r²SCAN predicts that SrCuAl (P4/nmm) has a modulus of elasticity in shear of 15.5 GPa, a Young modulus of 36.8 GPa, a lateral contraction ratio ν of 0.19, a ρ of 4.01 g/cm^3, an incompressibility K of 9.9 GPa and a Ranganathan–Ostoja-Starzewski anisotropy index of 9.9.

r2SCAN+rVV10 predicts that PdIrTe4 (P2/m) has a modulus of elasticity in shear of 30.8 GPa, a Young modulus of 79.0 GPa, a lateral contraction ratio ν of 0.28, a ρ of 9.12 g/cm^3, an incompressibility K of 55.6 GPa and a Ranganathan–Ostoja-Starzewski anisotropy index of 1.0.

r²SCAN predicts that Sc2Ga2Al3 (C2/m) has a modulus of elasticity in shear of 61.7 GPa, a Young modulus of 151 GPa, a lateral contraction ratio ν of 0.22, a ρ of 4.13 g/cm^3, an incompressibility K of 90.6 GPa and a Ranganathan–Ostoja-Starzewski anisotropy index of 0.23.

r2SCAN+rVV10 predicts that Ba<sub>3</sub>AsP<sub>2</sub> (P-62m) has a modulus of elasticity in shear of 17.7 GPa, a Young modulus of 46.4 GPa, a lateral contraction ratio ν of 0.31, a ρ of 4.46 g/cm^3, an incompressibility K of 39.8 GPa and a Ranganathan–Ostoja-Starzewski anisotropy index of 0.13.